trigonal zirconium ditelluride (ZrTe₂) [P3̄m1, #164], at a (0001) biaxial strain of +1.5% by DFT (LDA) → density of states within about 0.4 eV of the Fermi level 0.340 states/eV per atom
trigonal CaSr₂O₃ [P3̄m1, #164], neutral calcium antisite on the strontium site (Ca(Sr)), biaxially strained by -2.4% in the (0001) plane ({111} in cubic notation), cell of 24 atoms, elemental reference states by DFT (r2SCAN) (remark: doubtful: it includes the strain energy of another functional's geometry) → formation energy -0.38 eV
cubic beryllium telluride (BeTe) [F4̄3m, #216], (110) face, film 11.9 angstroms in thickness by DFT (LDA) (remark: doubtful: it includes the strain energy of another functional's geometry) → surface energy 0.72 J/m2
monoclinic Co₈Si₂VGe [Pm, #6] by DFT-PBE (remark: doubtful: it includes the strain energy of another functional's geometry) → formation energy -0.26 eV/atom